First-principles data

GaN(0001), with three Cl for every four top Ga atoms, etch step *GaCl + HF(g) → *GaCl-F + H (on 1 N) (HF splitting its H-F bond), at a site where one Ga atom starts bonded to N at 1.94, N at 1.95, N at 1.97, Cl at 2.17 Å, 1.05 nm² cell; RPBE//r2SCAN+rVV10 (remark: not checked against measurements; a barrierless path may exist; a higher saddle may lie on the way; the polar slab has an unscreened field; the saddle covers only a later part of the step; the saddle covers only part of the step); reverse barrier: 0.63 eV